Calculated properties

* Hf2AlBi3 [P-4m2, No. 115]: r2SCAN interband ε2 (0.5 eV) 44, interband ε2 (0.75 eV) 25, interband ε2 (1 eV) 22, interband ε2 (1.25 eV) 17, interband ε2 (1.5 eV) 17, interband ε2 (2 eV) 17